First-principles data

Q: What does r2SCAN with spin–orbit coupling give for ZrCo3 [No. 166]?
A: The magnetic anisotropy constant is 1.24 MJ/m³, the magnetic anisotropy energy is 0.14 meV per magnetic atom, the magnetic anisotropy field is 3.9 T, the magnetic hardness parameter is 1.55, the bound on the energy product is 129 kJ/m³ and the spin magnetisation is 0.80 T.

Task: estimate the r²SCAN result for Pb2GaSbS5 [No. 36].
Answer: nearest neighbours (Ga–S) 2.25 Å, nearest neighbours (Sb–S) 2.46 Å and nearest neighbours (Pb–S) 2.84 Å

Q: What does r2SCAN+U give for Mg14TiVO16 [No. 47]?
A: The bulk modulus is 168 GPa.

Task: estimate the HSE result for Al3Pu(BO3)4 [No. 5].
Answer: calculated least direct gap 3.72 eV